First-principles data

CH3OH adsorbed on Ru(10-15) precovered with 1.2 dmbd per nm², 1.69 nm² cell, dmbd: 2,3-dimethylbutadiene by r2SCAN+rVV10//rev-vdW-DF2 (remark: the same calculation in rev-vdW-DF2 missed its lab check on clean surfaces) -> surface binding energy of the adsorbate, Eb (negative if bound) -1.10 eV